First-principles data

[HSE06 + spin-orbit coupling] Y2Se3 (No. 12): undoped Seebeck coefficient with scattering by density of states (900 K) = -317 μV/K
[r2SCAN + spin-orbit coupling] ZrNbO4F (No. 17), hole carriers: Seebeck coefficient at 600 K (doping 1e+18 per cm³) = 749 μV/K, Seebeck coefficient at 600 K (doping 1e+19 per cm³) = 551 μV/K, Seebeck coefficient at 600 K (doping 1e+20 per cm³) = 355 μV/K, Seebeck coefficient at 600 K (doping 1e+21 per cm³) = 175 μV/K